First-principles data

[rev-vdW-DF2] bare Au(111), ordered monolayer of the thiol C12H10S (R-SH → RS* + ½ H2, R = biphenyl-4-yl), 4.58 molecules per nm², 2 per cell (remark: this kind of calculation missed its lab check; without the metal adatoms that real thiolates bind; without the herringbone reconstruction): monolayer thickness (top atom of the uncoated surface to top atom of the molecules, excluding H) = 9.7 Å
[rev-vdW-DF2] clean Cu(111) single-crystal surface, ordered monolayer of the thiol C11H25NS (R-SH → RS* + ½ H2, R = 11-aminoundecyl), areal density 4.55 nm⁻², 1-molecule supercell (remark: this kind of calculation missed its lab check; without the metal adatoms that real thiolates bind): monolayer thickness (top atom of the uncoated surface to top atom of the molecules, excluding H) = 14.1 Å
[rev-vdW-DF2] bare Ag(111), ordered monolayer of the thiol C6H5F9S (R-SH → RS* + ½ H2, R = 1H,1H,2H,2H-perfluorohexyl), 2.32 molecules per nm², 1 per cell (remark: this kind of calculation missed its lab check; without the metal adatoms that real thiolates bind): monolayer thickness (top atom of the uncoated surface to top atom of the molecules, excluding H) = 7.1 Å
[rev-vdW-DF2] clean Mo(110) single-crystal surface, ordered monolayer of the carboxylic acid C3H6O2 (R-COOH → RCOO* + ½ H2, R = ethyl), areal density 4.77 nm⁻², 1-molecule supercell (remark: this kind of calculation missed its lab check; a carboxylate has bent over, and binds through its carbon too): monolayer thickness (top atom of the uncoated surface to top atom of the molecules, excluding H) = 3.8 Å
[rev-vdW-DF2] (001) face of bare monoclinic WO₃, ordered monolayer of the phosphonic acid C11H25O3P (R-PO(OH)2 → RPO3H* + H*, R = undecyl, H* on a surface anion), areal density 3.69 nm⁻², 2-molecule supercell (remark: this kind of calculation missed its lab check; protons moved, so the layer isn't quite the equation's product): monolayer thickness (top atom of the uncoated surface to top atom of the molecules, excluding H) = 10.8 Å
[rev-vdW-DF2] pristine (0001) face of the α polymorph of Al₂O₃, ordered monolayer of the thiol C12H23F3S (R-SH → RS* + H*, R = 12,12,12-trifluorododecyl, H* on a surface anion), areal density 3.41 nm⁻², 2-molecule supercell (remark: this kind of calculation missed its lab check): monolayer thickness (top atom of the uncoated surface to top atom of the molecules, excluding H) = 12.9 Å
[rev-vdW-DF2] adsorbate-free Cu₂O(111), ordered monolayer of the sulfonic acid C6H6O3S (R-SO3H → RSO3* + H*, R = phenyl, H* on a surface anion), areal density 3.23 nm⁻², 1-molecule supercell (remark: this kind of calculation missed its lab check; a non-stoichiometric surface may be more stable; includes a rearrangement of the surface): monolayer thickness (top atom of the uncoated surface to top atom of the molecules, excluding H) = 5.9 Å
[rev-vdW-DF2] clean Ru(0001) single-crystal surface, ordered monolayer of the carboxylic acid C11H5F17O2 (R-COOH → RCOO* + ½ H2, R = 1H,1H,2H,2H-perfluorodecyl), areal density 3.17 nm⁻², 2-molecule supercell (remark: this kind of calculation missed its lab check): monolayer thickness (top atom of the uncoated surface to top atom of the molecules, excluding H) = 13.8 Å
[rev-vdW-DF2] bare monoclinic ZrO2(-111), ordered monolayer of the thiol C6H6S (R-SH → RS* + H*, R = phenyl, H* on a surface anion), 2.25 molecules per nm², 1 per cell (remark: this kind of calculation missed its lab check): monolayer thickness (top atom of the uncoated surface to top atom of the molecules, excluding H) = 3.5 Å
[rev-vdW-DF2] clean W(110) single-crystal surface, ordered monolayer of the sulfonic acid C6H6O3S (R-SO3H → RSO3* + ½ H2, R = phenyl), areal density 3.54 nm⁻², 1-molecule supercell (remark: this kind of calculation missed its lab check): monolayer thickness (top atom of the uncoated surface to top atom of the molecules, excluding H) = 7.2 Å
[rev-vdW-DF2] bare TiN(100), ordered monolayer of the carboxylic acid C13H26O2 (R-COOH → RCOO* + ½ H2, R = dodecyl), 3.74 molecules per nm², 1 per cell (remark: this kind of calculation missed its lab check): monolayer thickness (top atom of the uncoated surface to top atom of the molecules, excluding H) = 12.9 Å
[rev-vdW-DF2] clean Ta(110) single-crystal surface, ordered monolayer of the phosphonic acid C4H11O3P (R-PO(OH)2 → RPO3H* + ½ H2, R = butyl), areal density 5.21 nm⁻², 2-molecule supercell (remark: this kind of calculation missed its lab check; a proton has passed between the heads, so the equation gives their average form): monolayer thickness (top atom of the uncoated surface to top atom of the molecules, excluding H) = 8.0 Å
[rev-vdW-DF2] bare (101) surface of anatase TiO₂, ordered monolayer of the carboxylic acid C7H6O2 (R-COOH → RCOO* + H*, R = phenyl, H* on a surface anion), areal density 2.58 nm⁻², 1-molecule supercell (remark: this kind of calculation missed its lab check): monolayer thickness (top atom of the uncoated surface to top atom of the molecules, excluding H) = 4.5 Å
[rev-vdW-DF2] clean Co(0001) single-crystal surface, ordered monolayer of the thiol C2H6S (R-SH → RS* + ½ H2, R = ethyl), areal density 3.81 nm⁻², 1-molecule supercell (remark: this kind of calculation missed its lab check): monolayer thickness (top atom of the uncoated surface to top atom of the molecules, excluding H) = 3.4 Å
[rev-vdW-DF2] Si(111), with one H on each top Si atom, ordered monolayer of the alkene C14H28 (Si-H* + R-CH=CH2 → Si-CH2CH2R*, R = dodecyl), 3.91 molecules per nm², 2 per cell (remark: this kind of calculation missed its lab check): monolayer thickness (top atom of the uncoated surface to top atom of the molecules, excluding H) = 12.7 Å